Task: estimate the r2SCAN result for Cu31P (#221) (no spin).
Answer: volume 11.5 Å³/atom